Computed values

According to DFT-PBEsol, the band of the C-H stretch of CH2 bonded to C and N (the lower in wavenumber of 2 such; 3 modes per cell) at the reacting site after the step Si-H* + Hf(NEtMe)4 → Si-Hf(NEtMe)3* + HNEtMe on Si(111) with a full monolayer of H in on-top sites (1.2 nm² per periodic cell) (remark: not checked against measurements; the product may have lower forms; rough, from few k-points) has an IR intensity per cell summed over both in-plane directions of 30 km/mol.
At the DFT-PBEsol level, the band of the bend of CH bonded to two C (the 4th highest in wavenumber of 6 such; 2 modes per cell) at the reacting site after the step O-H* + SiPh(OMe)3 → O-SiPh(OMe)2* + MeOH on amorphous SiO2 with a surface OH density of 4.1 nm⁻² (1.5 nm² per periodic cell) (remark: not checked against measurements; one small patch, and a learned potential made the glass; the product may have lower forms) shows an IR band intensity per simulation cell (electric field along the surface normal) of 1.7 km/mol.